{"formula": "rhombohedral AsO₆SbSc₂", "sg": "R3m", "xc": "r²SCAN+D3(BJ)", "electron effective mass [electron masses]": 0.77}
{"formula": "monoclinic AgBi₃O₆", "sg": "P2/m", "xc": "PBEsol+U", "electron effective mass [electron masses]": 2.05}
{"formula": "Ba3Hf2PbO9", "sg": "P-3m1", "xc": "r²SCAN+rVV10", "remark": "doubtful", "electron effective mass [electron masses]": 0.65}
{"formula": "trigonal CdS₃SeZn₃", "sg": "P3m1", "xc": "LDA", "electron effective mass [electron masses]": 0.13}
{"formula": "CsRbMgSe2", "sg": "I-4m2", "xc": "optB88-vdW", "electron effective mass [electron masses]": 0.23}
{"formula": "monoclinic AlBiTe₃", "sg": "P2₁/m", "xc": "optB86b-vdW", "remark": "doubtful", "electron effective mass [electron masses]": 0.50}
{"formula": "monoclinic STe₃Zn₄", "sg": "Cm", "xc": "TASK", "electron effective mass [electron masses]": 0.20}
{"formula": "rhombohedral lithium thioindate", "sg": "R-3m", "xc": "PBEsol", "electron effective mass [electron masses]": 0.46}